Simulation summary

crystal	case	method	remark	result
SiO$_2$ layer on Si(001)	Si dangling bond (backed by three Si, a centre of the Pb family) near the interface, 0.9 Å into the Si from interface 1, total charge 0, reaction: Si• + H2 → Si-H + H	DFT (r2SCAN)	one path at one site in one model; the released atom ends up bonded, not free; the same calculation in HSE06 missed its lab check	energy of the initial state relative to the neutral dangling bond alone and H2 in the gas 0.13 eV; energy of the transition state relative to the neutral dangling bond alone and H2 in the gas 0.61 eV
C dangling-bond defect with three C back-bonds near the SiO$_2$/diamond(111) interface	0.7 Å into the diamond from interface 1, total charge 0, reaction: C• + H2 → C-H + H	r²SCAN+rVV10	one path at one site in one model; not checked against measurements	energy of the initial state relative to the neutral dangling bond alone and H2 in the gas -0.12 eV; energy of the transition state relative to the neutral dangling bond alone and H2 in the gas 0.41 eV; energy of the final state relative to the neutral dangling bond alone and H2 in the gas -0.05 eV; reaction energy from separated reactants to separated products 0.15 eV